Calculated properties

With r2SCAN+rVV10, we obtain for CdZn15 in P-6m2 a shear modulus of 39 GPa and a Young's modulus of 100 GPa.
Calculations on Li3Nb2VO6 in Cmcm with r2SCANh yield a net moment of 0.00 μB/atom.